Computed values

CsClF6 [R-3m], +2% strain along [11-20], no Poisson relaxation
functional: r2SCAN
remark: without LO-TO splitting
ω_max(Γ): 597 cm^-1

Cd4Mg2S3Se3 [Cm]
functional: r2SCAN
cell volume per atom: 20.8 A^3/atom

Cu2SiSeTe2 [Cmc21]
functional: LDA
remark: doubtful: the gap is so narrow that the bands may be inverted
directionally averaged hole effective mass (harmonic mean): 0.483 m_e

AlInSc2N4 [Pm]
functional: PBE0
lowest optical phonon frequency at Γ (imaginary shown as negative): 121.7 cm^-1